First-principles data

Compound	Case	Functional	Remark	Result
Zr hopping along the Ir/TiN coincidence interface (Ir(111) ∥ TiN(111), Ti-terminated)	16:13 coincidence cell, rotation angle 13.9°, TiN strained by 0.8% and 0.8%	RPBE	the same calculation in r2SCAN missed its lab check; an idealized interface; metastable, as the host can rebuild around the defect	migration barrier of the pair of substitutional Zr and a vacancy on Ir sites (along [-101]) 2.46 eV; migration barrier of the pair of substitutional Zr and a vacancy on Ir sites (along [1-21]) 2.46 eV
reaction Ir(EtCp)(chd)* → Ir(cyclo[CH2CHCHCHCHCH])(EtCp)* + H* on Ir(211) precovered with 1.6 (EtCp) per nm²	1.82 nm² cell, chd: 1,3-cyclohexadiene	optB88-vdW//rev-vdW-DF2	the same calculation in rev-vdW-DF2 missed its lab check on clean surfaces' barriers; it binds differently on the clean surface; the clean surface's value is doubtful	energy of the transition state less that on the clean surface, both relative to the gas 2.25 eV
(0001) slab in vacuum with 10 cation layers cleaved from bulk wurtzite GaN (space group P6_3mc)	2×2 lateral cell of 35 Å², positive face decorated with OH⁻ and negative face with H⁺, 3 per face per cell	r²SCAN+rVV10	not checked against measurements; sensitive to the arrangement of H; the k-mesh can miss a band edge	ionisation energy (polarization's positive face) 5.12 eV; electron affinity (polarization's positive face) 3.10 eV
Mo(CO)6 on the aminated (001) surface of monoclinic HfO2, carrying 3.8 bridging NH2 and 3.8 bridging OH groups per nm²	coverage 0.95 × 10¹⁴ cm⁻², molecular state	r²SCAN+rVV10	the surface is metastable, as it has a lower form	net Bader charge on the adsorbate -0.03 e; vacuum level shift on adsorption -0.12 eV